Calculated properties

Crystal & Symmetry & System & Method & Remark & N(E) within ~0.4 eV of EF [states/eV per atom] \\
\hline
WSn3S4Se4 & R3m & P substituting for S (next to 3 Sn), 1 in 8 & rev-vdW-DF2 & doubtful: the average over energy may be far from the value at the Fermi level itself, and can even change the other way & 0.433 \\